Calculated properties

Within r2SCAN+D3(BJ), a neutral vacancy on the N sublattice ($\mathrm{V_{N}}$) (site 6 of 8) in monoclinic In$_{2}$GaAl$_{5}$N$_{8}$ (space group #8) (supercell size: 32 atoms, reference: pure elements) (remark: doubtful: it includes the strain energy of another functional's geometry) is found to have a defect formation enthalpy ΔH$_{f}$ of 5.55 eV.
A neutral Ni-on-Ru antisite ($\mathrm{Ni_{Ru}}$) in tetragonal LaNiRuGe$_{2}$ (space group #119) (supercell size: 25 atoms, reference: pure elements) was studied in vdW-DF-C09 (remark: doubtful: it includes the strain energy of another functional's geometry), where its defect formation enthalpy ΔH$_{f}$ equals -0.16 eV.
Within LDA, a neutral vacancy on the S sublattice ($\mathrm{V_{S}}$) (site 4 of 7) in monoclinic Mo$_{4}$S$_{7}$Te (space group #8) (supercell size: 24 atoms, reference: pure elements) (remark: doubtful: it includes the strain energy of another functional's geometry) is found to have a defect formation enthalpy ΔH$_{f}$ of 3.61 eV.
Within MACE-MPA-0 (machine-learned potential), a neutral Cl-on-N antisite ($\mathrm{Cl_{N}}$) in hexagonal Ca$_{2}$NCl (space group #194) (supercell size: 32 atoms, reference: pure elements) is found to have a defect formation enthalpy ΔH$_{f}$ of 0.67 eV.
Neutral C in an interstitial position ($\mathrm{C_{i}}$) in cubic Ni$_{7}$Si (space group #225) (supercell of 32 atoms, under nickel-rich conditions) was studied in SevenNet-l3i5 (machine-learned potential), where its defect formation enthalpy ΔH$_{f}$ equals 1.04 eV.
Within vdW-DF2, a neutral Ar interstitial in SrGe2 (space group Pnma) (24-atom cell, Ge-rich) (remark: doubtful: it includes the strain energy of another functional's geometry) is found to have a defect formation enthalpy ΔH$_{f}$ of 4.39 eV.
Within SevenNet-l3i5 (machine-learned potential), a neutral native Si interstitial ($\mathrm{Si_{i}}$) in tetragonal Sr$_{2}$Rh$_{2}$GeSi (space group #99) (supercell size: 24 atoms, reference: pure elements) (remark: doubtful: it relaxed to a cell whose proportions differ from the given one's by over 8%) is found to have a defect formation enthalpy ΔH$_{f}$ of 0.91 eV.
Within PBEsol, a neutral Ga vacancy in a sheet of GaSF (48-atom cell, from the pure elements) is found to have a defect formation enthalpy ΔH$_{f}$ of 6.23 eV.
A neutral vacancy on the W sublattice ($\mathrm{V_{W}}$) (next to 4 Ta and 4 W) in trigonal Ta$_{2}$Nb$_{2}$W$_{7}$Mo (space group #156) (supercell size: 36 atoms, reference: pure elements) was studied in rMS-RPBEl (remark: doubtful: it includes the strain energy of another functional's geometry), where its defect formation enthalpy ΔH$_{f}$ equals 4.22 eV.
A neutral vacancy on the Rh sublattice ($\mathrm{V_{Rh}}$) in cubic Zr$_{6}$RhSn (space group #200) (supercell size: 32 atoms, reference: pure elements) was studied in HSE06 (remark: doubtful: it includes the strain energy of another functional's geometry), where its defect formation enthalpy ΔH$_{f}$ equals 4.08 eV.
Within HSE06, a neutral Li interstitial in Na2CS3 (space group C2/c) (36-atom cell, from the pure elements) (remark: doubtful: it includes the strain energy of another functional's geometry) is found to have a defect formation enthalpy ΔH$_{f}$ of -0.36 eV.
A neutral As-on-Sb antisite in InAl3As3Sb (space group R3m) (32-atom cell, from the pure elements) was studied in PBEsol, where its defect formation enthalpy ΔH$_{f}$ equals -0.71 eV.
A neutral vacancy on the Rh sublattice ($\mathrm{V_{Rh}}$) in cubic TaRhCu$_{4}$ (space group #216) (supercell size: 24 atoms, reference: pure elements) was studied in N12 (remark: doubtful: it includes the strain energy of another functional's geometry), where its defect formation enthalpy ΔH$_{f}$ equals 3.92 eV.
Neutral H in an interstitial position ($\mathrm{H_{i}}$) in triclinic Pb$_{5}$ZnS$_{5}$Te (space group #1) (supercell size: 24 atoms, reference: pure elements) was studied in r2SCAN+rVV10, where its defect formation enthalpy ΔH$_{f}$ equals 1.01 eV.
Within r2SCAN, a neutral vacancy on the Ti sublattice ($\mathrm{v_{Ti}}$) (site 1 of 2) in orthorhombic Ti$_{2}$VMo$_{5}$N$_{4}$ (space group #25) (supercell size: 24 atoms, reference: pure elements) is found to have a defect formation enthalpy ΔH$_{f}$ of 3.66 eV.
Within MACE-MPA-0 (machine-learned potential), a neutral vacancy on the Mn sublattice ($\mathrm{V_{Mn}}$) in trigonal CaMn$_{2}$Bi$_{2}$ (space group #164) (supercell size: 30 atoms, reference: pure elements) is found to have a defect formation enthalpy ΔH$_{f}$ of -0.55 eV.
The point defect Ge(S)[0] in ordered GeS₀.₂₅Se₀.₂₅Te₀.₅ (space group R3m) (32-atom supercell, referenced to the pure elements) was studied in PET-OMat-S (machine-learned potential), where its defect formation enthalpy ΔH$_{f}$ equals 1.54 eV.
Within r2SCAN, a neutral vacancy on the Se sublattice ($\mathrm{V_{Se}}$) (4-fold site) in rhombohedral ScZr$_{4}$Se$_{8}$ (space group #166) (supercell size: 26 atoms, reference: pure elements) is found to have a defect formation enthalpy ΔH$_{f}$ of 4.02 eV.
Within PBEsol, a neutral As-on-Pd antisite ($\mathrm{As_{Pd}}$) in hexagonal La$_{2}$PdAs$_{2}$ (space group #194) (supercell size: 30 atoms, reference: pure elements) is found to have a defect formation enthalpy ΔH$_{f}$ of 1.22 eV.
A neutral Al vacancy (site 1 of 3) in Sr2CaAl9 (space group R-3m) (48-atom cell, from the pure elements) was studied in BLYP (remark: doubtful: it includes the strain energy of another functional's geometry), where its defect formation enthalpy ΔH$_{f}$ equals 0.67 eV.
A neutral native Sb interstitial ($\mathrm{Sb_{i}}$) in tetragonal La$_{2}$ZrRh$_{4}$Sb$_{3}$ (space group #115) (supercell size: 30 atoms, reference: pure elements) was studied in PBEsol, where its defect formation enthalpy ΔH$_{f}$ equals 2.70 eV.
Within r2SCAN, a neutral vacancy on the Mo sublattice ($\mathrm{V_{Mo}}$) in tetragonal MoRu$_{2}$Si (space group #123) (supercell size: 32 atoms, reference: pure elements) is found to have a defect formation enthalpy ΔH$_{f}$ of 2.87 eV.
A neutral Zn-on-Ge antisite ($\mathrm{Zn_{Ge}}$) in orthorhombic Ba$_{4}$Zn$_{3}$Ge (space group #25) (supercell size: 32 atoms, reference: pure elements) was studied in HSE06 (remark: doubtful: it includes the strain energy of another functional's geometry), where its defect formation enthalpy ΔH$_{f}$ equals 0.67 eV.
Within r2SCAN, a neutral Mg-on-Cd antisite ($\mathrm{Mg_{Cd}}$) in rhombohedral Mg$_{2}$CdZnTe$_{4}$ (space group #160) (supercell size: 32 atoms, reference: pure elements) is found to have a defect formation enthalpy ΔH$_{f}$ of -0.99 eV.
A neutral Se-on-Mo antisite ($\mathrm{Se_{Mo}}$) in hexagonal W$_{3}$MoSe$_{4}$Te$_{4}$ (space group #187) (supercell size: 48 atoms, reference: pure elements) was studied in r2SCAN+rVV10, where its defect formation enthalpy ΔH$_{f}$ equals 4.64 eV.
A neutral vacancy on the Pd sublattice ($\mathrm{V_{Pd}}$) (site 2 of 5) in tetragonal TiMnPd$_{14}$ (space group #123) (supercell size: 32 atoms, reference: pure elements) was studied in r2SCAN, where its defect formation enthalpy ΔH$_{f}$ equals 1.27 eV.
Within SCAN+rVV10, a neutral Rh vacancy in RhPtAl2 (space group Cmmm) (32-atom cell, from the pure elements) (remark: doubtful: it includes the strain energy of another functional's geometry) is found to have a defect formation enthalpy ΔH$_{f}$ of 2.66 eV.
Within optB86b-vdW, a neutral Te vacancy (site 1 of 6) in MgCdZn4Te6 (space group P3m1) (48-atom cell, from the pure elements) (remark: doubtful: it includes the strain energy of another functional's geometry) is found to have a defect formation enthalpy ΔH$_{f}$ of 2.03 eV.
Within r2SCAN+D4, a neutral Se vacancy (site 1 of 5) in In3Ga5Se5S3 (space group P3m1) (64-atom cell, from the pure elements) is found to have a defect formation enthalpy ΔH$_{f}$ of 3.33 eV.
Within MACE-MPA-0 (machine-learned potential), a neutral vacancy on the Cd sublattice ($\mathrm{V_{Cd}}$) (site 1 of 6) in orthorhombic Cd$_{2}$SeTe (space group #25) (supercell size: 24 atoms, reference: pure elements) is found to have a defect formation enthalpy ΔH$_{f}$ of 2.44 eV.
A neutral vacancy on the Zr sublattice ($\mathrm{V_{Zr}}$) (site 2 of 2) in orthorhombic Zr$_{2}$TiSiO$_{8}$ (space group #35) (supercell size: 48 atoms, reference: pure elements) was studied in PBEsol, where its defect formation enthalpy ΔH$_{f}$ equals 14.51 eV.
A neutral O vacancy (next to 1 Mo and 2 Nb) in NbMoO4 (space group I-4m2) (30-atom cell, from the pure elements) was studied in PBEsol, where its defect formation enthalpy ΔH$_{f}$ equals 5.01 eV.